## Ba3Lu4O9 (R32), (02-27) surface
DFT (r2SCAN) results
surface energy: 1.1 J/m²

## Ca2Au2Pb (P4/mbm), (221) surface
DFT (r2SCAN) results
surface energy: 0.7 J/m²

## La2MgNi16 (R3m), (11-23) surface
DFT (r2SCAN) results
surface energy: 1.8 J/m²

## (102) Ca₂Ga₂Se₂S₃ surface (#61)
DFT (r2SCAN) results
surface energy: 0.4 J/m²

## Cu4Al (P213), (221) surface
DFT (r2SCAN) results
surface energy: 1.7 J/m²

## Zr6Cu16Al7 (Fm-3m), (210) surface
DFT (r2SCAN) results
surface energy: 2.1 J/m²

## (20-21) Nb₂CP MAX phase surface
DFT-PBEsol results
surface energy: 2.3 J/m²

## BaZnO2 (P3121), (02-21) surface
DFT (r2SCAN) results
surface energy: 0.9 J/m²

## Ba3La4O9 (R3), (10-17) surface
DFT (r2SCAN) results
surface energy: 0.8 J/m²

## (0001) Hf₂GaC surface (#194)
DFT (r2SCAN) results
surface energy: 2.2 J/m²

## (331) ScCu₂Al surface (#225)
DFT (r2SCAN) results
surface energy: 1.7 J/m²

## (01-13) Ca₆N₃ClF₂ surface (#164)
DFT (r2SCAN) results
surface energy: 0.7 J/m²